DFT results

Sc2SnN (P63/mmc) by r²SCAN+SOC (remark: doubtful: it includes the strain energy of another functional's geometry) -> formation enthalpy -1.4 eV atom⁻¹
Ti4Al3 (P63/m) by HSE06 (remark: doubtful: it includes the strain energy of another functional's geometry) -> formation enthalpy -0.4 eV atom⁻¹
Ga5Ge (Cmmm) by SevenNet-0 (machine-learned potential) -> formation enthalpy 0.1 eV atom⁻¹
La4Zn8InGa3 (Fmm2) by PBEsol -> formation enthalpy -0.4 eV atom⁻¹